According to PBEsol, the band of the symmetric C-H stretch of CH3 bonded to Hf (one mode per cell) at the reacting site after the step O-H* + Hf(MeCp)2Me(OMe) → O-Hf(MeCp)2Me* + MeOH on α-cristobalite SiO2(101) surface with 4.9 single silanol groups per nm² (1.6 nm² cell) (remark: the product may have lower forms) has a mean internuclear distance r of the bonds taking part in the stretch of 1.107 Å.